Within optB88-vdW, a substitutional Mn impurity at the Fe site (Mn(Fe)) in FeAl₃Si₂ in I4cm (1/4 substitution) is found to have a near-Fermi-level density of states (DOS, window half-width ≈ 0.4 eV) of 0.265 states/eV per atom.

Within HSE06+D3(BJ), a substitutional Bi impurity at the Zr site (Bi(Zr)) in ordered Zr₀.₅Ti₀.₅Se₂ in P2/m (1/4 substitution) is found to have a near-Fermi-level density of states (DOS, window half-width ≈ 0.4 eV) of 0.221 states/eV per atom.

pyrite-type RhO₂ was studied in WC, where its near-Fermi-level density of states (DOS, window half-width ≈ 0.4 eV) equals 0.656 states/eV per atom.

In₃BiTe₄ in Pmmn was studied in rMS-RPBEl, where its near-Fermi-level density of states (DOS, window half-width ≈ 0.4 eV) equals 0.462 states/eV per atom.

A substitutional Ge impurity at the C site (Ge(C)) (next to 1 Si, 2 Ti and 1 W) in WTi₂SiC₄ in Pm (1/16 substitution) was studied in r2SCAN+D3(BJ)-ATM, where its near-Fermi-level density of states (DOS, window half-width ≈ 0.4 eV) equals 0.331 states/eV per atom.

Within SCAN+rVV10, a substitutional W impurity at the Y site (W(Y)) in Ca₃LaY₃Te₈ in R3̄m (1/6 substitution) is found to have a near-Fermi-level density of states (DOS, window half-width ≈ 0.4 eV) of 0.357 states/eV per atom.

Within TASK, a substitutional Zr impurity at the Hf site (Zr(Hf)) in Ti₂HfCN₂ in P3̄m1 (Zr doping level: 25%) is found to have a near-Fermi-level density of states (DOS, window half-width ≈ 0.4 eV) of 0.312 states/eV per atom.

Within r²SCAN, a substitutional N impurity at the B site (N(B)) in LaMn₂BSi₂ in P4/mmm (1/4 substitution) (remark: doubtful: the cells may be in different spin or electronic states, so their differences needn't come from the stated change) is found to have a near-Fermi-level density of states (DOS, window half-width ≈ 0.4 eV) of 0.385 states/eV per atom, an electron spin polarization in an energy window around EF of -23.33 %, a net μ_spin per cell of 22.45 Bohr magnetons and a highest spin magnetic moment among all atomic sites of 3.001 Bohr magnetons.